DFT results

Calculations on single Ga atom on freestanding pristine monolayer HfSe2 in the 1T phase (at the saddle point for penetration through the sheet) with r2SCAN+rVV10 (remark: the spin state depends on the k-mesh) yield an atomic moment of gallium by Hirshfeld analysis of 0.00 μ_B and a spin moment of the whole cell (N↑ − N↓) of 1 μ_B.
Calculations on single Ga atom on freestanding 1T-TiS2 monolayer with one S vacancy in the top S layer (at the saddle point for penetration through the sheet) with r2SCAN+rVV10 (remark: the spin state depends on the k-mesh) yield an atomic moment of gallium by Hirshfeld analysis of 0.12 μ_B and a spin moment of the whole cell (N↑ − N↓) of 3.69 μ_B.